{"formula": "zirconium(III) nitride (ZrN)", "sg": "Fm-3m", "case": "indium impurity atoms dissolved, rich limits set by the pure elements or spontaneous vacancies, ignoring other compounds", "xc": "RPBE on r2SCAN geometries", "remark": "the same calculation in r2SCAN missed its lab check", "activation energy for N-vacancy-mediated diffusion at equilibrium under Zr-rich conditions, referenced to the most stable site [eV]": 4.99, "equilibrium E_a for N-vacancy-assisted diffusion from the ground-state site, N-rich [eV]": 10.90}